Q: What does DFT (PBEsol) give for CoFe in Pnma, #62?
A: The magnetic moment is 2.03 μB per atom.
As measured, CoFe (phase not stated) has a saturation moment per atom of 2.4 μB (293 K).